DFT results

crystal & symmetry & system & functional & nearest-neighbor distance of Ag in bulk, q = 0 [Å] & net charge on the silver atom from Löwdin population analysis, for the bulk defect with total charge 0 [e] & local magnetic moment of Ag in the bulk host, charge state 0 (Hirshfeld partitioning) [Bohr magnetons] & relaxation volume Ω$_{rel}$ in the bulk for charge state 0 [Å³] \\
\hline
Si (silicon) & Fd-3m & substitutional Ag on the Si site at the 90° Shockley partial dislocation, Burgers vector 1/6⟨112⟩, line along ⟨110⟩, glide plane (111), core structure: glide set, with the double-period reconstruction, one defect per 15.4 Å of line & DFT (r2SCAN) & 2.46 & 0.69 & 0.48 & 4.9 \\